DFT results

Formula; Case; Theory; Remark; Infrared intensity I⊥ (per cell, field perpendicular to the surface plane) [km/mol]
α-cristobalite SiO2(101) with 4.9 single silanols per nm²; "band of the bend of OH bonded to Si (the higher in wavenumber of 2 such; one mode per cell) at the reacting site after the step O-H* + Hf(MeCp)2Me(OMe) → O-Hf(MeCp)Me(OMe)* + MeCpH, 1.6 nm² cell"; rev-vdW-DF2; "not checked against measurements; the product may have lower forms"; 1.9